Calculated properties

BEEF-vdW on rev-vdW-DF2 geometries gives an ordered monolayer of the thiol C7H8S (R-SH → RS* + ½ H2, R = benzyl) on Cu(100) (clean surface) (4.51 molecules per nm², 2 per cell) (remark: not checked against measurements) a work function of the bare surface of 4.73 eV.
a mean-field microkinetic model on RPBE//rev-vdW-DF2 (worse than guessing on published processes) gives thermal ALD of TiAl on Al-terminated γ-TiAl(110) from TiF4, then Al(CH3)3 (doses: 10 Pa for 2 s then 100 Pa for 10 s, with 5 s purges) (remark: this model missed its lab check; saturation is unsure, as dense layers rebuild the surface; the cycles deposit an excess of the co-reactant's metal, with solid C favoured; the co-reactant alone keeps depositing its own metal; not yet steady) a net number of Al atoms deposited per unit area per cycle at 400 °C of 1.9 atoms/nm² and a net number of Ti atoms deposited per unit area per cycle at 400 °C of 0.00 atoms/nm².
PBEsol on HSE06 geometries gives Li on Mg's site in MgO (Fm-3m) (charge 0, spin 1/2, about C4v symmetry, nucleus: O with 5 Mg at 2.06 to 2.09 Å and 1 Li at 2.15 Å, 3.0 Å from the atom with the most spin, mean of 4 alike) (remark: HSE06, which gave the structure, may spread the hole too far) a ¹⁷O A_iso of -1.43 MHz, a ¹⁷O anisotropic hfi parameter (A∥ − a)/2 of -6.97 MHz, an e²qQ/h for ¹⁷O of -0.88 MHz and a site spin magnetisation (Voronoi-cell integration) of 0.045 electrons.
LAK on r2SCAN geometries predicts that an O atom (bonded to 3 Ga; 2.56 Å from the defect) (the higher in coupling of 2 such) at an O vacancy holding one H (charge +1; as H on metal; the missing O was bonded to 3 Ga; nearest metals Ga at 1.7 Å, Ga at 2.1 Å, Ga at 2.3 Å, Ga at 3.3 Å and Ga at 3.3 Å) in Ga2O3 in the amorphous state (remark: such values missed their lab check; a learned potential made the glass) has a ¹⁷O quadrupolar coupling constant C_Q of 5.23 MHz.
B3LYP-D4/C-PCM gives the cleavage of the Si–O bond by aqueous OH⁻ in the Si(OSiH3)(OH)2-OSiH3 cluster model of SiO2 (2 further explicit waters, etchant at 1 mol/L, associative path) (remark: this method missed its lab check) a free energy rise between the two structures that determine the ωB97M-V barrier (25 °C) of 70.3 kJ/mol.
r2SCAN-D4//ωB97X-D3(BJ) gives the gas-phase reaction Mo(MeCp)(CO)(NO) + SiH(OSiH3)3 → MoH(Si(OSiH3)3)(MeCp)(CO)(NO) (second reactant: a molecular model of a hydride; surface modeled: silica) (remark: not checked against measurements; the bond is only partly broken in the product) a ΔH of reaction at 298 K of -166.9 kJ/mol.
r2SCAN with semicore states gives a Zn atom (bonded to 4 O at 1.94 to 2.14 Å) in amorphous In-Ga-Zn oxide (In:Ga:Zn = 1:3:2) (defect-free, quenched sample 8) (remark: such values missed their lab check; a learned potential made the glass) a ⁶⁷Zn NMR quadrupolar coupling parameter C_Q of 25.8 MHz.
PBEsol gives layered hexagonal AlN alloyed with Sb (8.33% of the cation sublattice), flat layers imposed (stress-free, one quasi-random Al44Sb4N48 cell) (remark: not checked against measurements) a lattice constant a of 3.369 Å and a cell parameter c of 4.224 Å.
r2SCAN predicts that an O atom (bonded to 2 In and 2 Ga; 3.02 Å from the defect) at interstitial H (charge +1; as a hydroxyl; nearest metals Ga at 2.4 Å, In at 2.6 Å, In at 2.7 Å, In at 3.0 Å and Ga at 3.1 Å) in amorphous In-Ga oxide (In:Ga = 1:2) (remark: not checked against measurements; a learned potential made the glass; without the cell's charged background, about 0.2 eV higher per unit of positive charge; with the core hole its sign may differ) has an O 1s binding energy shift in the initial-state approximation, relative to the O mean in the pristine film of 0.38 eV and a defect-induced initial-state shift in the O 1s binding energy of the same atom of 0.03 eV.
r2SCAN+rVV10 gives a Si dangling bond with one O and two Si back-bonds near the interface of SiO2 on Si(001) (model 3) (0.7 Å into the Si from interface 2, total charge 0, reaction: Si• + H2O → Si-OH + H) (remark: one path at one site in one model; the bonds that change differ from those named; the released atom ends up bonded, not free; only one step of a longer route, starting from an intermediate; not checked against measurements) a reverse energy barrier of 0.91 eV.
DD-RSH-CAM predicts that P on Te's site in Mg3CdTe4 (P-43m) (an ordered alloy) (remark: a charge may not be stable; this method missed its lab check) has a highest thermodynamically stable charge state of 3 e.
rev-vdW-DF2 predicts that the elementary step Nb(CH3)3Cl2* → Nb(CH2)(CH3)2Cl2* + H* on NbSi2(10-12) (Si termination) with CH3 pre-adsorbed at 6.5 per nm² (1.53 nm² cell) (remark: this method missed its lab check on clean surfaces' barriers; the surface itself rearranges; the barrier may be far too high, as the path may not begin at the reactant's lowest pose; the saddle has no imaginary mode on a rigid slab; the layer rearranges into a higher form than its reference, and a lower one may exist; may include a further rebuilding of the surface) has an activation energy from the adsorbed reactant of 1.00 eV.
rev-vdW-DF2 predicts that the reaction CHCCHCHO* + O* → CHCCHCO* + OH* on the Rh(100) surface has a breaking C-H bond distance at the TS of 1.47 Å, a d_TS(H-O), forming bond of 1.18 Å, an abs(ν_imag) at the TS, rigid slab of 1267 1/cm, a net adsorbate charge at the transition state from Bader analysis of -1.26 e and a ZPE correction to the forward barrier of -0.14 eV.
r2SCAN ΔSCF predicts that the nearest metal to an H on metal at an O vacancy holding one H (charge +1) in amorphous In-Zn oxide (In:Zn = 2:1) (remark: not checked against measurements; a learned potential made the glass; without the cell's charged background, about 0.2 eV higher per unit of positive charge; some sites include a lasting rearrangement of the glass) has a site-averaged Zn 2p CLS (7 Zn sites, site BE minus mean Zn BE in the defect-free film) of 0.35 eV, a Zn 2p XPS binding-energy shift from the element's average in the defect-free film (lowest of 7 sites occupied by Zn) of -0.01 eV and a Zn 2p core-level binding energy shift relative to the Zn average in the defect-free film (maximum over 7 sites where the atom is Zn) of 0.84 eV.
RPBE ΔSCF on r2SCAN+rVV10 geometries gives a C atom (in CH3; bonded to 3 H, and to 3 Ta of the surface; one of 2 alike) of reacted InMe3 (split into CH3In (on Ta) and 2 × CH3 (on Ta)) on adsorbate-free Ta (110) facet (coverage 0.81 per nm²) (remark: not checked against measurements; other products may be lower) an E_B(C 1s) + Φ(adsorbate-free surface) − E_B(C 1s, C bonded to 3 H and In in gas-phase InMe3) of -0.47 eV.
r2SCAN predicts that a periodically ordered alloy containing 1 Sn_Ge per 16 Ge lattice sites in Ge (Fd-3m) (neutral Ge15Sn cell of symmetry F-43m, in shear on (111) along [11-2], other stresses relaxed) (remark: on a k-mesh that may miss the band edges) has a computed E_g at a shear strain of 17.5% (highest filled to lowest empty state, 0 if the solute contributes carriers) of 0.00 eV, a computed E_g at a shear strain of 21% (highest filled to lowest empty state, 0 if the solute contributes carriers) of 0.00 eV, a computed E_g at a shear strain of 24.5% (highest filled to lowest empty state, 0 if the solute contributes carriers) of 0.00 eV, a computed E_g at a shear strain of 28% (highest filled to lowest empty state, 0 if the solute contributes carriers) of 0.00 eV, a computed E_g at a shear strain of 31.5% (highest filled to lowest empty state, 0 if the solute contributes carriers) of 0.00 eV and a computed E_g at a shear strain of 35% (highest filled to lowest empty state, 0 if the solute contributes carriers) of 0.00 eV.
DD-PBE0 on HSE06 geometries predicts that a boron-on-nitrogen antisite defect (B_N) in c-BN (charge +1, spin 1/2, about Cs symmetry, nucleus: B with 3 B at 1.60 to 1.73 Å, part of the defect and with the most spin) (remark: the ground state is unsure) has an isotropic ¹¹B hyperfine coupling constant of 3.19 MHz, a b(¹¹B) (A∥ = a + 2b) of 36.8 MHz and a site spin magnetisation (Voronoi-cell integration) of 0.358 electrons.
r2SCAN predicts that substitutional Bi on the Mo site in amorphous MoN (mean over sites) (remark: not checked against measurements; a learned potential made the glass; only 2 sites gave a value; sites were chosen for an easy hop of the host's atom) has a defect-pair binding energy with a neighbouring V_Mo (positive: attractive, negative: repulsive) of 1.88 eV and an energy barrier for hopping into an adjacent Mo vacancy of 0.55 eV.
LAK on r2SCAN geometries gives GaP:Se (F-43m, N_Se = 7.7×10²⁰ cm⁻³, 3.12% of P sites) (periodic array of neutral dopants, at the undoped r2SCAN lattice, no spin-orbit coupling) (remark: the same calculation in HSE06 missed its lab check) an electron optical mass (pristine host, rigid-band model, same carrier concentration) of 0.443 m₀ and an unscreened Drude plasma frequency of the pure host with equivalent rigid-band electron doping of 1.55 eV.
PBEsol ΔSCF on r2SCAN+rVV10 geometries gives a surface O atom (bonded to 2 Hf, and to Al of the adsorbate; 1.4 Å below the adsorbate-free surface's top heavy atom) beside the adsorbed product of the step O-AlMe2* + H2O → O-AlMe(OH)* + CH4 (earlier: AlMe3 monomer binds at O-H and loses Me as CH4) on amorphous HfO2 with 6.7 OH groups/nm² (coverage 0.84 per nm²) (remark: its lab check passed, but had no case like this; one small patch, and a learned potential made the glass; the product may have lower forms) an O 1s BE (vs. E_vac of the adsorbate-free surface, one-point calibration to experiment) of 535.19 eV and an O 1s BE shift from the substrate signal of 0.68 eV.
ωB97M-V//ωB97X-D3(BJ) (ωB97X-V for some structures) gives the gas-phase silylation reaction MoI4 + SiHCl3 → Mo(SiCl3)I3 + HI a κ_Eck at 100 °C for the highest-lying TS of 1.1, a κ_Eck at 200 °C for the highest-lying TS of 1.1, a κ_Eck at 300 °C for the highest-lying TS of 1 and a κ_Eck at 400 °C for the highest-lying TS of 1.
HSE06 (partly with r2SCAN force constants) + T-matrix and Boltzmann transport predicts that cobalt substituting for silicon (Co_Si) in zinc-blende GeSi (ordered model, neutral, 1 unpaired electron) (remark: the same calculation in r2SCAN missed its lab check; leaves out scattering by the defect's spin or reorientation; rough, as its electronic state depends on the k-points; the real, disordered material conducts heat much less well) has a lattice contribution to the thermal conductivity at 300 K with 1 × 10¹⁷ defects per cm³ of 130 W/(m·K), a phononic thermal conductivity at 300 K with 1 × 10¹⁸ defects per cubic centimeter of 117 W/(m·K), a lattice thermal conductivity (LTC) with 1 × 10^19 defects/cm^3 at T = 300 K of 78.1 W/(m·K) and a lattice contribution to the thermal conductivity at 300 K with 1 × 10²⁰ defects per cm³ of 31.2 W/(m·K).
DD-PBE0 on HSE06 geometries gives a defect pair of zinc substituting for tin and niobium substituting for tin (Zn_Sn–Nb_Sn) in cassiterite (SnO2) (charge 0, spin 1/2, about Cs symmetry, nucleus: Sn with 6 O at 2.04 to 2.09 Å, 4.82 Å from the atom with the most spin, mean of 2 alike) (remark: the isotropic part lacks core polarization) a ¹¹⁹Sn isotropic hyperfine parameter of 12.9 MHz and an axial component b of the tin-119 hyperfine tensor (A∥ = A_iso + 2b) of -0.86 MHz.
r2SCAN+rVV10 predicts that zinc blende GaN co-doped with 8.33% Mg and 8.33% Ge on the cation sites (stress-free, one quasi-random Ga40Mg4Ge4N48 cell) has an effective CN of Ga of 4.0, a mean Ga bond length of 1.944 Å, an effective CN of Ge of 4.0, a mean Ge bond length of 1.878 Å, an effective CN of Mg of 4.0 and a mean Mg bond length of 2.033 Å.